DFT results

| Compound | Functional | Remark | N-H bond length within the adsorbate [Å] |
|---|---|---|---|
| Ta(HI)(NH)I4_ad on N-term. ε-TaN(10-11) | rev-vdW-DF2 | some starts fell apart, so it may be short-lived | 1.07 |